* MgTi in P4/nmm, #129: PBEsol+DMFT largest lasting moment of a d shell in the paramagnet 0.148 μB, largest instantaneous moment of a d shell 1.716 μB, mass enhancement of the quasiparticles 1.211
* CoRhNi$_2$Cu$_3$ in P2$_1$/m, #11: PBEsol+DMFT largest lasting moment of a d shell in the paramagnet 1.019 μB, largest instantaneous moment of a d shell 1.685 μB, mass enhancement of the quasiparticles 2.141
* HfFeCo$_4$ in F$\bar{4}$3m, #216, Al incorporated on the Co sublattice (Al$_{Co}$), 1 in 16: PBEsol+DMFT largest lasting moment of a d shell in the paramagnet 2.548 μB, largest instantaneous moment of a d shell 2.762 μB
* CoCuIn2 in P6/mmm: PBEsol+DMFT largest lasting moment of a d shell in the paramagnet 0.808 μB, largest instantaneous moment of a d shell 1.558 μB
* MnCoP$_6$ in C2/m, #12: PBEsol+DMFT (remark: doubtful: differences from other cells or methods may come from unequal k-meshes, smearings or other settings) largest lasting moment of a d shell in the paramagnet 1.965 μB, largest instantaneous moment of a d shell 2.465 μB
* TiFeNiAl in F$\bar{4}$3m, #216: PBEsol+DMFT largest lasting moment of a d shell in the paramagnet 0.499 μB, largest instantaneous moment of a d shell 1.721 μB
* VNi7 in Fm-3m: PBEsol+DMFT largest lasting moment of a d shell in the paramagnet 0.343 μB, largest instantaneous moment of a d shell 1.938 μB
* ScFe$_4$Ga$_4$Al$_4$ in I4/mmm, #139, neutral Fe antisite on the Ga site (Fe$_{Ga}$), 26-atom cell: PBEsol+DMFT largest lasting moment of a d shell in the paramagnet 2.151 μB, largest instantaneous moment of a d shell 2.515 μB